Computed values

PBEsol predicts that Na2CdSiS2Se2 (Fmm2) has an average electron effective mass of 0.22 mₑ.